Calculated properties

MoSn2S6 (space group C2/m) (-3.6% biaxial strain in the (001) plane) was studied in HSE06, where its maximum site-projected spin moment equals 1.694 Bohr magnetons.
Within PBE+U, Na2NiO2F (space group P-3m1) is found to have a maximum site-projected spin moment of 1.480 Bohr magnetons.